Calculated properties

When CdZnGa4O8 in F-43m is calculated with SCAN (remark: doubtful), the directionally averaged hole effective mass (harmonic mean) is 1.952 m₀.

When TlGeI3 in Cmcm is calculated with PBE, the directionally averaged hole effective mass (harmonic mean) is 0.490 m₀.